## CdZnAg2La2 in P-3m1
DFT (PBEsol) results
average volume per atom: 23.3 Å3/atom

## Co3Pt in Imm2
r2SCAN meta-GGA results
net spin moment: 1.50 Bohr magnetons per atom

## In2Ir2Ca in P21/m
MACE-MPA-0 (machine-learned potential) results
average volume per atom: 22.6 Å3/atom

## MnCoY in Pmma
OFR2 results
N(E) within ~0.2 eV of EF: 1.108 states/eV per atom